When Pt₂Sn₂TeS [P2₁, no. 4] is calculated with r2SCAN+rVV10, the volume is 21 Å³ per atom. We ran r2SCAN on NaCu₂ [Fd3̄m, no. 227] and found that its volume is 15 Å³ per atom. We ran r2SCAN on Y₂Ti₃O₉ [P2₁/c, no. 14] and found that its volume is 12 Å³ per atom. We ran r2SCAN on MgZrN₂ [I4₁/amd, no. 141] and found that its volume is 11 Å³ per atom.